HSE06@PBE predicts that a slab cut parallel to the (001) plane of KF (≈14 Å thick, K → Ag substitution at the outermost K sites) has an ionization potential of 7.7 eV.